Computed values

PBEsol run on BiGa₃Ge₂S₈ (space group #21) finished: electronic DOS in a window of about ±0.4 eV centered on the Fermi energy = 0.217 states/eV per atom